DFT results

orthorhombic GeSO4 (No. 62) / HSE06 hybrid DFT / calculated band gap: 5.72 eV
orthorhombic potassium tetrabromoaluminate (No. 52) / HSE06 hybrid DFT / calculated band gap: 5.38 eV
rhombohedral silver bismuth sulfide (No. 166) / HSE06 hybrid DFT / calculated band gap: 1.11 eV; vs observed: AgBiS2 (cubic distorted rocksalt, Fm-3m): optical gap = 0.9 eV (bulk)
RbScSn2O6 (C2/m) / r2SCAN+rVV10 / calculated band gap: 3.52 eV